{"formula": "Be2KB3O7", "sg": "C2/c, monoclinic", "xc": "r²SCAN shifted to the HSE06 gap", "lowest photon energy with direct absorption coefficient α_dir ≥ 1 μm⁻¹ [eV]": 8.04, "calculated blueshift of the absorption onset from the bandgap [eV]": 0.68, "lowest photon energy with direct absorption coefficient α_dir ≥ 10 μm⁻¹ [eV]": 8.70, "589 nm absorption coefficient due to k-conserving transitions [per μm]": 0.00, "ideal solar conversion efficiency of a 0.5 micron thick PV cell without phonon-assisted absorption [%]": 0.0}
{"formula": "GeNb2Te4", "sg": "P2_1/c, monoclinic", "xc": "r²SCAN+rVV10", "heat of formation [eV/atom]": -0.55}
{"formula": "Ir3CoZr2Si4", "sg": "P-4m2, tetragonal", "xc": "r²SCAN", "heat of formation [eV/atom]": -0.91}
{"formula": "Pt3IrBa8", "sg": "R-3m, rhombohedral", "xc": "r²SCAN+rVV10", "bare conduction-electron plasma energy E_p [eV]": 2.54, "smallest principal value of unscreened ħω_p [eV]": 2.41, "lowest volume plasmon energy E_p [eV]": 6.20, "solar-weighted absorptance of an optically thick sample [%]": 59, "luminous transmittance T_lum for a 10 nm thin film [%]": 49, "hyperbolic bandwidth [eV]": 0.00}
{"formula": "SnAl5Sr5", "sg": "P-6m2, hexagonal", "xc": "r²SCAN", "mean Bader charge on strontium atoms [e]": 1.25, "mean Bader charge on aluminum atoms [e]": -0.78, "mean Bader charge on tin atoms [e]": -2.35}
{"formula": "Y5InSn2", "sg": "I4/mcm", "xc": "r²SCAN", "CIELAB lightness L*": 71, "CIELAB a*": 1, "CIELAB b* (+ yellow, − blue)": 5, "CIELAB chroma C*": 6}
{"formula": "ReBi2O6", "sg": "Aea2, orthorhombic", "xc": "r²SCAN", "V_zz at the Bi nucleus [×10²¹ V/m²]": -37.6, "η_Q(Bi)": 0.40, "Bi quadrupolar coupling magnitude [MHz]": 383, "maximum bismuth nuclear quadrupole resonance (NQR) frequency [MHz]": 63.1, "V_zz at the Re nucleus [×10²¹ V/m²]": -15.2, "η_Q(Re)": 0.40}
{"formula": "Sr4Bi2N", "sg": "Cmmm", "xc": "r²SCAN+rVV10", "Sr 4d partial density of states at the Fermi level per eV per Sr atom": 0.22, "Bi 6s partial density of states at the Fermi level per eV per Bi atom": 0.029, "Bi 6p partial density of states at the Fermi level per eV per Bi atom": 1.10, "N 2p partial density of states at the Fermi level per eV per N atom": 0.50}